Crystal & Case & Functional & Remark & log₁₀ of the uptake-rate ratio of TiSi$_{2}$(001) to SiO$_{2}$ at 150 °C & log₁₀ of the uptake-rate ratio of TiSi$_{2}$(001) to SiO$_{2}$ at 250 °C & log₁₀ of the uptake-rate ratio of TiSi$_{2}$(001) to SiO$_{2}$ at 350 °C \\
\hline
clean (001) surface of C54-phase TiSi$_{2}$ compared with an amorphous SiO$_{2}$ surface bearing 4.1 OH/nm² & initial uptake of tetrakis(dimethylamido)molybdenum with no inhibitor, precursor at 10 Pa & transition-state theory on rev-vdW-DF2//r²SCAN+rVV10 (no better than guessing on published processes) & this method missed its lab check on sticking probabilities; first steps on ideal surfaces, not a film's selectivity; one patch of a glass that a learned potential made; the slab has a lower form; this approach missed its lab check on selectivity; uptake on SiO2 may be too high; uptake on TiSi2(001) may be too high & 0.0 & 0.0 & 0.0 \\